* Si3Ge2Sn [I-4m2, no. 119]: PET-MAD-S 1.6 (machine-learned potential) lowest optical phonon frequency at Γ (imaginary shown as negative) 72.65 cm^-1, lattice thermal conductivity (κxx + κyy + κzz)/3 at 300 K 26.46 W m-1 K-1, κL perpendicular to c at 300 K 31.38 W m-1 K-1, isotropic average of the lattice thermal conductivity tensor at 300 K in the absence of isotopic disorder 29.24 W m-1 K-1